Compound; Symmetry; Method; Shortest center-to-vertex distance in the In coordination polyhedron [angstrom]; Longest In–neighbour distance in the first coordination sphere [angstrom]
In4PAs2Sb; Pm; DFT-LDA; 2.548; 2.767
SnCuInAg; Pm; GGA-PBEsol; 2.691; 3.204
In3AlAs4; Cm; GGA-PBE; 2.640; 2.701
Al2GaInO6; Cm; GGA-PBEsol; 2.095; 2.205
YInSi2O7; C2; GGA-PBE; 2.182; 2.223
InSc4N5; C2/m; GGA-PBEsol; 2.312; 2.316
ScIn2AlO6; Cm; GGA-PBE; 2.009; 2.310
InSc7N8; C2/m; GGA-PBE; 2.326; 2.338